DFT results

Ag₂Al₃Au₇O₆ (C2/m); DFT (r2SCAN); magnetic moment per atom 0.00 μB per atom
AgCs₂Te₄V (Fddd); hybrid DFT (HSE06); theoretical minimum direct band gap 1.24 eV; theoretical electronic band gap E_g with SOC included 1.09 eV
HfO₇V₂ (C2); DFT (r2SCAN); formation energy from the elements -2.92 eV per atom
tetragonal CaO₃Ti; r²SCAN+rVV10; theoretical energy band gap 2.76 eV; vs expt.: CaO3Ti (Pnma): band gap 3.4 eV (ceramic, approximate)
Na₂O₁₂PbS₃Sn (P2₁3); DFT (r2SCAN); mass per unit volume 4.03 g/cc; formation energy ΔE_cp relative to the most competing phases 39 meV/atom; cohesive energy of the solid 4.37 eV per atom
CdO₂Rb₂ (P2₁/c); DFT (r2SCAN); formation energy from the elements -1.23 eV per atom
Ag₃GaKO₁₂Ta₃ (P2₁/m); DFT-PBEsol; mean atomic volume 11.6 Å³/atom
N₆Na₂O₆Zr₉ (C2/m); DFT (r2SCAN); bulk elastic modulus 127 GPa
V2Mo4N7 (P63/mcm); DFT (r2SCAN); formation energy ΔE_cp relative to the most competing phases 43 meV/atom; cohesive energy of the solid 5.81 eV per atom; DOS(E_F) 0.25 per eV per atom
AlCaN₃Sn (Pmc2₁); hybrid DFT (HSE06); theoretical electronic band gap E_g with SOC included 2.60 eV; formation energy ΔE_cp relative to the most competing phases 35 meV/atom
CoSc2O4 (Fd-3m); r²SCAN+U+rVV10; formation energy from the elements -3.12 eV per atom
Al₂CaLi₂MgN₄ (Pc), (010)-oriented surface; DFT (r2SCAN); E_surf 1.76 J m-2
Na3SbBr6 (P21/c); r²SCAN+rVV10; magnetic moment per atom 0.00 μB per atom
F₄Ge₉Se₁₆ (I4̄); r²SCAN+rVV10; bulk elastic modulus 19 GPa
MnAuSe2 (P63/mmc); DFT (r2SCAN); formation energy from the elements -0.48 eV per atom
K₂S₃Sn (Pnma); hybrid DFT (HSE06); theoretical minimum direct band gap 1.83 eV; theoretical electronic band gap E_g with SOC included 1.83 eV